fcc Ca was studied in DFT (LDA), where its elastic constant C33 equals 23.7 GPa, its elastic constant C44 equals 11.6 GPa and its elastic constant C66 equals 11.6 GPa. Measurements on it find a C44 of 14 GPa (single crystal).

B2 AlCo (Pm-3m, cubic) was studied in r2SCAN+D3, where its elastic constant C33 equals 338 GPa, its elastic constant C44 equals 167 GPa and its elastic constant C66 equals 167 GPa.

Within hybrid DFT (HSE06), orthorhombic CuCa2O3 (Immm, orthorhombic) is found to have an elastic constant C33 of 266 GPa, an elastic constant C44 of 118 GPa and an elastic constant C66 of 38.8 GPa.

chalcopyrite GaAgS2 (I-42d, tetragonal) was studied in DFT (r2SCAN), where its elastic constant C33 equals 78.6 GPa and its elastic constant C44 equals 23.7 GPa. In experiments on it, the C33 is 75.8 GPa (chalcopyrite, Brillouin scattering) and the C44 is 24.1 GPa (chalcopyrite, Brillouin scattering).